Calculated properties

Si(100)-(2×1):Br with one Br per dimer Si atom, one impact of a neutral 25 eV Ar atom, incident along the normal, aimed at a point 0.1 Å from the middle of the widest gap between the top atoms, on a line that passes 1.90 Å from Si 1.2 Å below the top and 0.15 Å from Si 2.5 Å below the top, slab at 0 K, at the moment of the greatest force on the projectile / r2SCAN molecular dynamics (remark: one trajectory, not a mean) / force on the projectile: 25.4 eV/Å / distance from the projectile to the nearest Si atom: 1.62 Å / kinetic energy of the projectile: 4.53 eV
TiN(111), with a full layer of NH in the places of the next N, one impact of a neutral 25 eV Ar atom, incident along the normal, on a line that passes 1.44 Å from H 1.0 Å above the top and 1.54 Å from H 1.0 Å above the top, slab at 0 K, at the moment of the greatest force on the projectile / r2SCAN molecular dynamics (remark: one trajectory, not a mean) / force on the projectile: 25.9 eV/Å / distance from the projectile to the nearest Ti atom: 1.74 Å / depth of the projectile (below the host's highest atom, negative above it): -0.33 Å / kinetic energy of the projectile: 3.32 eV